We ran PBEsol on B1 strontium sulphide (-0.8% axial strain in the [111] direction) and found that its strain energy per atom is 0.370 meV/atom and its axial stress under uniaxial loading (tensile positive) is -0.533 GPa.
When MgCdS2 (space group P3m1, #156) (-1% axial strain in the [1-100] direction) is calculated with r2SCAN, the strain energy per atom is 0.432 meV/atom and the axial stress under uniaxial loading (tensile positive) is -0.514 GPa.
When CdGaSbSe (space group R3m, #160) (biaxial ε∥ = -3%, (0001) plane) is calculated with PBEsol, the strain energy per atom is 19.29 meV/atom and the average in-plane stress (tensile positive) is -3.384 GPa.
When CdCN2 (cadmium cyanamide) (space group R-3m, #166) (+2.4% shear deformation between [11-20] and [1-100]) is calculated with r²SCAN+D3(BJ), the strain energy per atom is 0.717 meV/atom and the shear stress is 0.733 GPa.
When Ga2TaAsO8 (space group Cmmm, #65) (biaxial ε∥ = -2.4%, (010) plane) is calculated with PBEsol, the strain energy per atom is 23.45 meV/atom and the average in-plane stress (tensile positive) is -16.02 GPa.
We ran r2SCAN on low-pressure magnesium boron nitride (-3% biaxial strain parallel to (0001), zero out-of-plane strain) and found that its strain energy per atom is 20.35 meV/atom and its average in-plane stress (tensile positive) is -9.199 GPa.
When BeZnSe2 (space group P-4m2, #115) (-1% axial strain in the [001] direction) is calculated with PBEsol, the strain energy per atom is 0.489 meV/atom and the axial stress under uniaxial loading (tensile positive) is -0.695 GPa.
When CdZnS2 (space group R3m) (-0.8% uniaxial strain along [0001]) is calculated with AM05, the strain energy per atom is 0.388 meV/atom and the axial stress under uniaxial loading (tensile positive) is -0.720 GPa.
We ran AM05 on NaLiCdO2 (space group P3m1, #156) (biaxial ε∥ = +1.5%, (11-20) plane) and found that its strain energy per atom is 2.069 meV/atom and its average in-plane stress (tensile positive) is 1.712 GPa.
When ScInN2 (space group R-3m, #166) (+2.4% biaxial strain parallel to (0001), zero out-of-plane strain) is calculated with r2SCAN, the strain energy per atom is 20.11 meV/atom and the average in-plane stress (tensile positive) is 10.94 GPa.
We ran HSE06 on RuAl2 (space group I4/mmm, #139) (-2.25% [110] uniaxial strain, lateral dimensions fixed) and found that its strain energy per atom is 8.577 meV/atom and its axial stress under uniaxial loading (tensile positive) is -9.213 GPa.
We ran PET-OMat-S (machine-learned potential) on B19 WIr (biaxial ε∥ = +0.75%, (100) plane) and found that its strain energy per atom is 3.067 meV/atom and its average in-plane stress (tensile positive) is 4.363 GPa.